DFT results

When a (110) slab of osmium disilicide in Cmce (9.5 Å thick layer) is calculated with TM (remark: doubtful), the E$_{vac}$ − E$_{F}$ is 4.8 eV. When In-site Re in 3R-copper indium oxide (1 out of 7) is calculated with GGA-PBEsol (remark: doubtful: the moment doesn't fit the electron count, so bands are partly filled on this k-mesh), the calculated highest occupied to lowest unoccupied eigenvalue gap is 0.000 eV. When N substituting for S (site 1 of 6) in HfZrTiS6 in P3m1 (1 in 24) is calculated with r2SCAN+D3(BJ) (remark: doubtful), the cell spin magnetic moment is 0.333 Bohr magnetons and the maximum atom-resolved spin moment is 0.050 Bohr magnetons. When Se-site Sb (site 2 of 3) in TiMo$_{3}$S$_{5}$Se$_{3}$ in Cm (1 out of 6) is calculated with HSE12s, the density of states within about 0.4 eV of the Fermi energy is 0.374 states/eV per atom. We ran GGA-PBEsol on Sc$_{3}$In$_{2}$Te$_{6}$ in C2/m and found that its density of states within about 0.4 eV of the Fermi energy is 0.288 states/eV per atom, its modulus of rigidity (Hill average) is 20.27 GPa, its Hill Young's modulus E$_{H}$ is 50.79 GPa, its ν (Hill average) is 0.253, its v$_{L}$ (polycrystal) is 3.286 km/s and its polycrystalline shear wave velocity is 1.890 km/s. When tetragonal ruthenium sesquisilicide is calculated with PET-MAD-S 1.6 (machine-learned potential), the formation energy from the elements is -0.6 eV atom⁻¹. We ran LDA on MnAg4Au4Cu2 in Cm and found that its magnetic moment is 0.4 μB/atom. When CuZnGaSe3 in Cm is calculated with evGW@r2SCAN, the calculated largest energy gap near the Fermi level is 0.779 eV and the calculated highest occupied to lowest unoccupied eigenvalue gap is 0.779 eV. We ran GGA-PBEsol on FeBi$_{2}$F$_{8}$ in C2/m and found that its B$_{0}$ is 74 GPa. We ran HSE on TiPtAu in P4/nmm and found that its calculated energy gap is 0.0 eV. We ran LDA on a (001) slab of Mg$_{3}$PdAu in Cmcm (9.4 Å thick layer) and found that its E$_{vac}$ − E$_{F}$ is 4.3 eV. When Ti$_{5}$Cu$_{2}$Ni in I4/mmm is calculated with mBEEF, the formation energy from the elements is -0.1 eV atom⁻¹. We ran r²SCAN on the (110) surface of Ca3Mg2Al in P4/mmm (10.8 Å film) and found that its calculated energy gap is 0.0 eV. We ran r²SCAN on a neutral Se-on-Ge antisite (site 1 of 4) in Sn4Ge4SeTe7 in P1 (32-atom cell) and found that its calculated largest energy gap near the Fermi level is 0.280 eV and its calculated highest occupied to lowest unoccupied eigenvalue gap is 0.000 eV. When a neutral Ge-on-Ti antisite defect (4-fold site) in Ti$_{3}$Ge$_{2}$ in P4/mbm (supercell of 30 atoms, under germanium-rich conditions) is calculated with optB86b-vdW (remark: doubtful: it includes the strain energy of another functional's geometry), the defect formation enthalpy ΔH$_{f}$ is 0.5 eV. When Ge substituting for Sb in Y3SbO7 in Cmcm (1 in 4) is calculated with HSE (remark: doubtful: it includes the strain energy of another functional's geometry), the energy of substitution is 1.9 eV. When a sheet of MnTa2S6 in C2/m (1 layer) is calculated with r2SCAN+D3(BJ), the energy of cleavage is 0.4 J m⁻². When a (11$\bar{2}$0) slab of Pb$_{2}$CGe in R3m (4.0 Å thick layer) is calculated with GGA-PBEsol, the mean NN distance is 2.333 Å, the slab thickness d between the centres of the outermost atoms is 3.281 Å and the minimum nearest-neighbour distance is 2.190 Å. When a (110) slab of NaCl-type barium polonide (12.5 Å thick layer) is calculated with r²SCAN, the specific surface energy is 0.5 J m⁻². When a neutral vacancy on the Pt sublattice in IrPtGe$_{2}$ in P2$_{1}$/m (32-atom host supercell, chemical potentials taken from the elemental phases) is calculated with GAM (remark: doubtful: it includes the strain energy of another functional's geometry), the defect formation enthalpy ΔH$_{f}$ is 1.7 eV. We ran GGA-PBEsol on the (010) surface of SrAu2SnSe4 in I222 (11.8 Å film) and found that its E$_{vac}$ − E$_{VBM}$ is 5.1 eV. When CaNiCu$_{4}$ in P$\bar{6}$m2 is calculated with GGA-PBEsol, the B$_{0}$ is 116 GPa. We ran HISS on the (11-20) surface of Cs3Rb2CuSb2 in R-3m (12.5 Å film) and found that its E$_{vac}$ − E$_{VBM}$ is 2.5 eV. We ran r²SCAN on a (010) slab of calcium peroxide in C2/c (8.9 Å thick layer) and found that its E$_{vac}$ − E$_{VBM}$ is 3.6 eV.